A W atom occupying a Sn lattice site (W_Sn) in cassiterite (SnO2) (charge +2, no free-carrier scattering, 1e20 defects/cm³, averaged over directions) was studied in HSE06 (partly with r2SCAN force constants) + T-matrix and Boltzmann transport (remark: the same calculation in r2SCAN missed its lab check on dopants that give free carriers; the defect's scattering is probably a little low; the change in the bonds probably reaches beyond the atoms calculated), where its lattice thermal conductivity at 200 K equals 47.7 W/(m K), its lattice thermal conductivity at 400 K equals 25.1 W/(m K) and its lattice thermal conductivity at 600 K equals 17.2 W/(m K). An In atom (bonded to 6 O at 2.06 to 2.45 Å) in a-In–Ga–Zn–O with cation ratio In:Ga:Zn = 3:1:1 (defect-free, quenched sample 1) was studied in HSE06 on r2SCAN geometries (remark: such values missed their lab check, which had only other elements; a learned potential made the glass), where its quadrupole coupling C_Q of ¹¹⁵In equals 67 MHz. *Ru(C2H5) + *O → *Ru(C2H4) + *OH on Ru(0001) was studied in rev-vdW-DF2, where its C-H distance in the transition state (breaking bond) equals 1.54 Å, its H-O distance in the transition state (forming bond) equals 1.25 Å, its magnitude of the transition state's imaginary frequency (rigid slab) equals 1330 cm-1, its net Bader charge on the adsorbate in the transition state equals -0.60 e and its zero-point correction to the forward barrier equals -0.14 eV. Within B2GP-PLYP-D3(BJ)//ωB97X-D3(BJ), the gas-phase dissociation Rh(MeCp)(CO) → Rh(MeCp) + CO (remark: not checked against measurements; a ground state's spin is unsure) is found to have a bond dissociation energy at 0 K of 2.42 eV. Within r2SCAN+rVV10, initially bare monoclinic HfO2(-111), after adsorbing 0.8 HCl per nm² (1.31 nm² cell) is found to have a mean Bader charge before the modification (surface O bonded to 1 H of the added atoms) of -1.25 e, a mean Bader charge after the modification (surface O bonded to 1 H of the added atoms) of -1.30 e, a mean length of the intact back bonds to Hf before the modification (surface O bonded to 1 H of the added atoms) of 1.968 Å and a mean length of the intact back bonds to Hf after the modification (surface O bonded to 1 H of the added atoms) of 2.159 Å. the gas-phase dissociative electron attachment e⁻ + WCp → W + Cp⁻ was studied in B2GP-PLYP-D3(BJ)//ωB97X-D3(BJ) (remark: not checked against measurements; a ground state's spin is unsure; a structure keeps a stray imaginary mode), where its thermochemical threshold energy at 0 K equals 1.95 eV. Within ωB97X-D3(BJ), gaseous GaH(OH)2 (name: hydridodihydroxogallium) is found to have a zero-point energy of 0.934 eV, a lowest harmonic wavenumber of 194 cm-1 and a highest harmonic wavenumber of 3917 cm-1. Within HSE06-D3//r2SCAN+rVV10, InCl3 adsorbed on the α-quartz SiO2 (0001) surface (9.7 geminal silanols nm⁻²) (coverage 0.70 per nm², intact) (remark: the same calculation in r2SCAN+rVV10 missed its lab check; counts from the monomer, though the vapour can be largely dimers) is found to have an adsorption energy (negative if bound) of -1.30 eV. the reaction H2O* + O* → 2 OH* on Rh(111) was studied in r2SCAN+rVV10//rev-vdW-DF2 (remark: the same calculation in rev-vdW-DF2 missed its lab check; a lower minimum lies just before the saddle; the slab's lower magnetic state isn't used), where its activation barrier from the separately adsorbed reactants equals 0.37 eV. Within HSE06+rVV10 on r2SCAN+rVV10 geometries, one Au atom on defect-free freestanding single-layer 1H-MoTe2 (where it lands, in a periodic sheet of 63 atoms) is found to have a highest filled level relative to the vacuum (on the atom's side) of -4.87 eV and a lowest empty level relative to the vacuum (on the atom's side) of -4.17 eV. Within r2SCAN+rVV10, monolayer puckered GeSe (free-standing) containing Sn_Ge (remark: a lower bound, as the guest's own compounds aren't counted; not checked against measurements) is found to have a formation energy when neutral (Ge-rich, with Sn from α-Sn) of -0.43 eV and a formation energy when neutral (Se-rich, with Sn from α-Sn) of -0.60 eV. Within a collision-limit estimate on CCSD(T)//PBE0-D3(BJ), the gas-phase reaction Li(Me-amd) → Li + Me-amd (Me-amd: N,N'-dimethylacetamidinato) (remark: not checked against measurements; the program warned about an electronic state) is found to have a log10 of an upper bound on the high-pressure rate constant in s⁻¹ (200 °C) of -26.2, a log10 of an upper bound on the high-pressure rate constant in s⁻¹ (300 °C) of -18.7 and a log10 of an upper bound on the high-pressure rate constant in s⁻¹ (400 °C) of -13.5. Within harmonic transition-state theory on rev-vdW-DF2, the reaction MoHCp2* → MoH(Cp)* + (Cp)* on Si-terminated hexagonal MoSi2(10-11) (remark: this method missed its lab check on barriers; the surface itself rearranges; a stray imaginary mode, so a lower structure may lie near; no saddle was found on the path) is found to have a log10 of the forward rate constant in s⁻¹ (200 °C) of 12.2, a log10 of the forward rate constant in s⁻¹ (300 °C) of 12.7 and a log10 of the forward rate constant in s⁻¹ (400 °C) of 13.0. Within r2SCAN+rVV10, Pca2₁ ZrO2 with Sr on 3.12% and Ta on 6.25% of the cation sites (stress-free, one quasi-random Zr29Ta2SrO64 cell) is found to have a volume per cation site of 34.02 Å³ and a mean polar displacement of the anions from their fluorite sites of 0.290 Å. Within RPBE on rescaled r2SCAN geometries, one O atom captured by the Al monovacancy in Ni2Al3 [P-3m1, #164] (the lowest of the inequivalent Al sites) (remark: not checked against measurements; includes the vacancy's move to another kind of site) is found to have a log10 of the vacancies per host atom needed to trap half of the O (100 °C) of -9.5, a log10 of the vacancies per host atom needed to trap half of the O (400 °C) of -5.4 and a log10 of the vacancies per host atom needed to trap half of the O (800 °C) of -3.5. Within RPBE//r2SCAN+rVV10, the reaction Sb (second layer) + Ge (top layer) → Sb (top layer) + Ge (second layer) (direct exchange between the top two layers; the two bonded atoms swap places directly, with no adatom or vacancy to help) on clean Si(001)-2x1, Ge top layer (2.36 nm² cell) (remark: not checked against measurements) is found to have a reaction energy of -0.52 eV and a reaction energy (to the product, at the best site found) of -0.70 eV. A Zn atom (bonded to 3 O; 3.97 Å from the defect) at an O vacancy holding one H (charge +1; as H on metal; the missing O was bonded to 1 In and 2 Zn; nearest metals Zn at 1.8 Å, In at 2.2 Å, Zn at 2.3 Å, In at 2.8 Å and Ga at 3.1 Å) in amorphous InGaZnO4 quenched at 270 K/ps was studied in LAK on r2SCAN geometries (remark: such values missed their lab check; a learned potential made the glass; includes a lasting rearrangement of the glass), where its quadrupole coupling C_Q of ⁶⁷Zn equals 39.0 MHz. scission of surface-bound Al(CH3)2F into surface-bound Al(CH3)F and CH3 on Mo(111) was studied in RPBE//rev-vdW-DF2 (remark: the saddle has no imaginary mode on a rigid slab), where its activation barrier from the adsorbed reactant equals 0.57 eV and its energy of the transition state relative to the gas-phase reactant equals -1.40 eV. P substituting for Co at the coincidence interface of Si-terminated CoSi2(111) with Ru(0001) (one solute atom per 0.86 nm², matched at 7:13 surface cells, rotated by 5.2°, Ru strained by 2% and 2%) was studied in RPBE (remark: the same calculation in r2SCAN missed its lab check; an idealized interface, with no sites tried inside the Ru; the conductor would break within itself first), where its Rice-Wang change in the work of separation per solute atom (negative if embrittling) (solute on the CoSi2 fracture surface) equals -0.86 eV. An O atom (bonded to 1 In and 2 Ga; 3.32 Å from the defect) at interstitial H (charge +1; as a hydroxyl; nearest metals In at 2.4 Å, In at 2.6 Å, Ga at 2.7 Å, In at 3.1 Å and In at 3.3 Å) in amorphous In-Ga-Zn oxide (In:Ga:Zn = 2:2:1) was studied in r²SCAN (remark: such values missed their lab check; a learned potential made the glass; includes a lasting rearrangement of the glass), where its quadrupole coupling C_Q of ¹⁷O equals 3.90 MHz and its field-gradient asymmetry η equals 0.86. Within HSE06 on r2SCAN geometries, the threading mixed dislocation (TMD) in ZnO [P63mc, #186] (Burgers vector 1/3⟨11-23⟩, line along [0001], glide plane (1-100), core structure: 5/7 ring, dipole array with cores 18 Å apart) (remark: this method missed its lab check) is found to have a highest filled level above the bulk valence band (with a bulk gap of 2.54 eV) of 0.19 eV and a lowest empty level above the bulk valence band (with a bulk gap of 2.54 eV) of 2.40 eV. Within r²SCAN, monoclinic Hf0.5Zr0.5O2, space group P21/c (clamped to the polar phase's (001) plane at +2% biaxial strain, in its own lowest orientation, one quasi-random Hf16Zr16O64 cell) (remark: not checked against measurements) is found to have an energy relative to the polar Pca21 film of -87.9 meV per formula unit. SiHCl3 adsorbed on Co/Si-terminated CoSi2(110) was studied in r2SCAN+rVV10//rev-vdW-DF2 (remark: the same calculation in rev-vdW-DF2 missed its lab check; some starts fell apart, so it may be short-lived), where its adsorption energy (negative if bound) equals -0.48 eV and its formation energy (against HCl(g), SiH4(g) and H2(g)) equals -3.01 eV. Within HSE06-D3(BJ)//r2SCAN+rVV10 with a CCSD(T) cluster correction, the reaction SiCl2(g) + Cl* → SiCl3* (insertion in a surface bond) at a surface Ge atom on Cl-covered Ge(111) (1.25 nm² cell) (remark: not checked against measurements) is found to have an activation barrier (from the adsorbed state) of 0.63 eV, a transition-state energy (relative to the separated reactants) of 0.30 eV, a reverse barrier of 1.89 eV and an overall barrier (largest rise from any state to a later one) of 0.63 eV. gaseous SiF4(NMe3) (name: tetrafluoro(trimethylamine)silicon) was studied in ωB97M-V//ωB97X-D3(BJ) (remark: not checked against measurements; the ion is at best metastable), where its anion vertical detachment energy (the anion is in loosely held pieces) equals 1.50 eV. Me-amd adsorbed on Ni(111) (Me-amd: N,N'-dimethylacetamidinate) was studied in optB88-vdW//rev-vdW-DF2 (remark: the same calculation in rev-vdW-DF2 missed its lab check), where its formation energy (against CH4(g), NH3(g) and H2(g)) equals 3.05 eV. Cu_1 on clean RuAl(110) was studied in rev-vdW-DF2 (remark: the same calculation in r2SCAN+rVV10 missed its lab check on metal adatoms), where its adsorption energy from the free atom (negative if bound) equals -3.158 eV. a vacancy on an inner site of S in free-standing monolayer TiS3 was studied in r2SCAN+rVV10, where its most stable charge with Fermi level in mid gap equals 1 e. The recoil ejection of NH from the surface of rearranged form of amorphous Si3N4 with NH2 and NH (kick along the outward normal to the group NH as a whole, which has 2 N-Si bonds to the surface and whose N lies 2.12 Å below the highest atom, 1.16 nm² cell at 0 K, one trajectory after a recoil of 10.53 eV) was studied in r2SCAN molecular dynamics (remark: a learned potential made the glass), where its largest displacement in the slab (as the NH comes clear) equals 1.44 Å. Within rev-vdW-DF2//r2SCAN+rVV10, the etch step (*Ge)(*Si)SiCl2 + H(g) → (*Ge)SiHCl2 + *Si• (H• breaking the Si-Si back bond; once the site has reacted with 1 Cl2) on Si0.5Ge0.5(100)-(2×1) slab with every dimer atom bonded to a single Cl (1.22 nm² cell) (remark: not checked against measurements; includes the strain of a crowded layer; one random arrangement of the alloy; other bonds change too) is found to have a reaction energy (from the separated reactants to the product) of -2.18 eV. The reaction SiH4(g) + H* → SiH3* + H2(g) (exchange with a surface group; the molecule's Si atom gives one of its own H atoms to the leaving group, and takes the surface's) at a surface Ga atom on H-covered GaN(0001) (H on three top atoms in four, 1.05 nm² cell) was studied in r2SCAN+rVV10, where its zero-point correction to the adsorption energy before reaction equals 0.03 eV and its zero-point correction to the reaction energy (from the separated reactants to the separated products) equals -0.09 eV. Within RPBE-D3//r2SCAN+rVV10, Pt(MeCp)Me3 adsorbed on amorphous Al2O3 with 7.2 OH per nm² (coverage 0.90 per nm², intact) (remark: not checked against measurements; one small patch, and a learned potential made the glass; the surface is metastable, as it has a lower form) is found to have an adsorption energy (negative if bound) of -0.99 eV.